Calculated properties

With r²SCAN + spin-orbit coupling, we obtain for ZnSnP<sub>2</sub> (P-4m2) (remark: The undoped crystal's own electrons and holes change the coefficient by 10 μV/K or more up to 10¹⁸ per cm³ at 900 K, and the second set's often at heavier doping and lower temperature too. Those values hang on the gap, and on giving electrons and holes the same relaxation time. r2SCAN usually makes a gap too narrow. HSE06 gives these bands a gap of 1.27 eV) an intrinsic carrier conc. (T = 600 K) of 8.3e+15 cm⁻³ and an intrinsic carrier conc. (T = 900 K) of 2.8e+17 cm⁻³. Calculations on Ga<sub>5</sub>P<sub>3</sub>Se<sub>3</sub> (Pmm2) with r2SCAN yield a formation enthalpy of -0.60 eV per atom.